LaSi₂Ge₂ in No. 164 / PBEsol / intrinsic resistivity at 300 K 32 uOhm cm
VMo₂B₆ in No. 166 / revPBE (remark: doubtful: it includes the strain energy of another functional's geometry) / formation energy per atom -0.4 eV per atom
In₂SbN in No. 115 / PET-OMAD-S (machine-learned potential) (remark: doubtful: the cell and its end members may not have kept one structure) / ΔH_mix relative to InSb (F-43m) and InN (F-43m) 274.5 meV/atom
wurtzite AlN in No. 186, +3% biaxial strain in the (0001) plane / GW (G0W0 from PBE) / computed band gap Eg 5.1 eV [experiment: unstrained AlN (adamantine, P63mc): band gap 6.2 eV (300 K)]